Computed values

formula & space group & system & functional & remark & result \\
\hline
elemental ruthenium (Ru) & P6$_{3}$/mmc & randomly distributed substitutional Ag on Ru sites, 6.2 per 100 lattice sites & r²SCAN on PBEsol geometries & - & estimated relative weight of Ru states in the Fermi-level PDOS 98 %; estimated relative weight of Ag states in the Fermi-level PDOS 2 % \\
wolfram (W) & Im$\bar{3}$m & randomly distributed substitutional Zr on W sites, 3.0 per 100 lattice sites & r²SCAN on PBEsol geometries & - & estimated relative weight of W states in the Fermi-level PDOS 98 %; estimated relative weight of Zr states in the Fermi-level PDOS 2 % \\
copper dialuminide (CuAl$_{2}$) & I4/mcm & randomly distributed substitutional Ti on Al sites, 6.2 per 100 lattice sites, or 9% of the Al sites & r²SCAN on PBEsol geometries & - & estimated relative weight of Cu states in the Fermi-level PDOS 37 %; estimated relative weight of Al states in the Fermi-level PDOS 24 %; estimated relative weight of Ti states in the Fermi-level PDOS 39 % \\
zirconium(III) nitride (ZrN) & Fm$\bar{3}$m & randomly distributed substitutional F on N sites, 12.0 per 100 lattice sites, or 24% of the N sites & r²SCAN on PBEsol geometries & many defects may have changed form on relaxing & estimated relative weight of Zr states in the Fermi-level PDOS 87 %; estimated relative weight of N states in the Fermi-level PDOS 11 %; estimated relative weight of F states in the Fermi-level PDOS 2 % \\
scandium trialuminide (Al$_{3}$Sc) & Pm$\bar{3}$m & randomly distributed substitutional W on Al sites, 5.8 per 100 lattice sites, or 8% of the Al sites & r²SCAN on PBEsol geometries & - & estimated relative weight of Sc states in the Fermi-level PDOS 51 %; estimated relative weight of Al states in the Fermi-level PDOS 21 %; estimated relative weight of W states in the Fermi-level PDOS 28 % \\
Cu & Fm-3m & randomly placed In atoms on Cu sites, 25.0 per 100 lattice sites & r²SCAN on PBEsol geometries & the lattice partly rebuilt itself on relaxing; a cell changed shape, which a film might not allow & estimated relative weight of Cu states in the Fermi-level PDOS 69 %; estimated relative weight of In states in the Fermi-level PDOS 31 % \\
nickel monosilicide (NiSi) & Pnma & randomly distributed substitutional Pd on Ni sites, 12.0 per 100 lattice sites, or 24% of the Ni sites & r²SCAN on PBEsol geometries & - & estimated relative weight of Ni states in the Fermi-level PDOS 66 %; estimated relative weight of Si states in the Fermi-level PDOS 21 %; estimated relative weight of Pd states in the Fermi-level PDOS 13 % \\